Simulation summary

crystal; symmetry; case; theory; remark; result
β-Si3N4(0001) (NH2: 6.0 nm⁻², NH: 6.0 nm⁻²); -; band of the N-H stretch of weakly hydrogen-bonded NH2 bonded to Si (one mode per cell) at the reacting site after the step N-H* + HfI4 → N-HfI3* + HI, 1.5 nm² per periodic cell; r²SCAN+rVV10; "such values missed their lab check in r2SCAN+rVV10; the product may have lower forms"; "harmonic wavenumber 3431 cm-1; harmonic wavenumber with D in place of H 2490 cm-1"
SiO2 glass of ordinary density modelled by the bond-switching method; -; one HCl molecule, at one cell's bottleneck, in a ring of 7 Si and 7 O atoms, centred 2.36 Å from the nearest atom of the undisturbed glass, closest contact H to O 1.47 Å; rev-vdW-DF2 on r²SCAN+rVV10 geometries; "not checked against measurements; the glass is a bond-switching model"; "barrier to permeation (highest point of the easiest path through the glass, relative to the free gas) 1.05 eV; barrier to diffusion (highest point of the easiest path through the glass, relative to the lowest site) 1.41 eV"
non-crystalline Ga2O3; -; O atom (bonded to 3 Ga at 1.78 to 1.92 Å), quenched structure 5, no defects; DFT-r2SCAN; "such values missed their lab check; a learned potential made the glass"; "quadrupole coupling C_Q of ¹⁷O 5.30 MHz; field-gradient asymmetry η 0.26"
ordered Hf0.5Zr0.5O2; #7; Ta(Hf)–Si(Hf) center, polar orthorhombic phase, Hf and Zr in alternate (001) planes, charge 0, spin 1/2, about C1 symmetry, nucleus: O with 1 Ta at 1.95 Å and 2 Zr at 2.03 to 2.11 Å, 1.95 Å from the atom with the most spin; DD-PBE0 on HSE06 geometries; this charge is never the stable one; "isotropic ¹⁷O hyperfine coupling a 3.34 MHz; axial ¹⁷O hyperfine coupling b (A∥ = a + 2b) -2.03 MHz; quadrupole coupling eQVzz/h of ¹⁷O 1.50 MHz; net spin on the atom (in its Voronoi cell) 0.018 electrons"
4H-silicon carbide; -; Cl(C)–Be(Si) center, at the hexagonal C site and the quasi-cubic Si site, total magnetic moment 0 μB (charge +1) and 1 μB (charge 0), metastable state of charge +1; DD-r²SCAN; such values missed their lab check; "relaxation energy (charge +1, from the geometry of charge 0) 0.78 eV; Huang Rhys factor (charge +1, from the geometry of charge 0) 14; effective phonon energy (charge +1, along the +1/0 configuration coordinate) 52 meV; relaxation energy (charge 0, from the geometry of charge +1) 0.56 eV; Huang Rhys factor (charge 0, from the geometry of charge +1) 10; effective phonon energy (charge 0, along the +1/0 configuration coordinate) 49 meV"
titanium silicon carbide (Ti3SiC2); #194; Sn(C); DFT-r2SCAN; -; "Bader charge of Sn -0.79 e; magnetic moment of Sn 0 μB; relaxation volume 22.1 Å³; shortest Sn-Ti distance 2.41 Å; shortest Sn-C distance 3.11 Å"
bare Si(100) p(2×2) surface with tilted dimers; -; "C atom (bonded to 3 H and Pt; C-Pt 2.05 Å) of intact adsorbed Pt(MeCp)Me3, adsorbed at a surface density of 0.85 × 10¹⁴ per cm²"; r²SCAN on r²SCAN+rVV10 geometries; "partly dissociated, with a bond stretched by over 18%; at best metastable, as a reacted form is lower"; "Bader charge of C (ground state) -0.15 e; Bader charge of C (with the core hole, counting its charge) -1.03 e; adsorbate's gain of Bader electrons with the core hole (which overstates the charge transfer) 0.18"
amorphous GaZnO_x (Ga/Zn = 1/5); -; "O atom (neighbours Ga at 1.88 Å (which has 4 O), Zn at 1.97 Å (4 O), Zn at 2.01 Å (3 O), Zn at 2.03 Å (4 O); 3.19 Å from the defect) at an O vacancy (charge +2; the missing O was bonded to 2 Ga and 1 Zn; nearest metals Zn at 2.3 Å, Ga at 2.9 Å, Ga at 2.9 Å, Zn at 3.0 Å and Zn at 3.2 Å), broadening of 1 eV, energy axis shifted so the ZnO peak matches experiment"; r²SCAN with a full core hole; "such values missed their lab check; a learned potential made the glass; includes a lasting rearrangement of the glass"; "onset of the O K-edge absorption (where the cross-section reaches 0.25 Mb) 532.40 eV; centroid of the O K-edge absorption (over 528 to 548 eV) 538.74 eV; peak energy of the O K-edge absorption (1st of 3 peaks) 534.0 eV; peak energy of the O K-edge absorption (2nd of 3 peaks) 538.3 eV; peak energy of the O K-edge absorption (3rd of 3 peaks) 540.7 eV"
Re ad-cluster of 3 atoms on Ag(111); -; lowest-energy geometry found, no chemical reaction with the support; r²SCAN+rVV10; this method missed its lab check; "binding energy per atom against isolated adatoms (positive if bound) 2.08 eV; energy to detach one atom as an isolated adatom 3.57 eV; energy per atom relative to the bulk metal 3.66 eV; binding energy per atom against free atoms (positive if bound) 4.30 eV"
reaction Ir(MeCp)(cod)* + O* → Ir(cyclo[CCH2CH2CHCHCH2CH2CH])(MeCp)* + OH* on Ir(211) precovered with 7.7 O per nm²; -; 1.82 nm² cell, cod: 1,5-cyclooctadiene; r²SCAN+rVV10//rev-vdW-DF2; "the same calculation in rev-vdW-DF2 missed its lab check on clean surfaces' barriers; an adsorbed state may be short-lived"; activation barrier from the separately adsorbed reactants 1.47 eV
yttrium and phosphorus co-doped tetragonal-phase Hf0.5Zr0.5O2 (P42/nmc), at 6.25% and 6.25% of cation sites, respectively; -; 0 GPa, Hf14Zr14Y2P2O64 quasirandom supercell, single configuration; r²SCAN+rVV10; "not checked against measurements; the tetragonal cell is distorted, and is tetragonal only on average"; "shortest edge of the pseudocubic cell 5.075 Å; middle edge of the pseudocubic cell 5.106 Å; longest edge of the pseudocubic cell 5.190 Å"
a free-standing (100) film of 6 cation layers cut from β (C2/m) Ga2O3; -; indexed on a 12.2 × 3.0 × 5.8 Å cell, 2×1 cell, bare, doped with 1 Sn for Ga and 1 N for O per 35 Å² cell, dopants in the outermost cation layer; PBEsol on r²SCAN+rVV10 geometries; the same calculation in r2SCAN+rVV10 missed its lab check; segregation energy from the film's middle (negative if favorable) 0.118 eV per Sn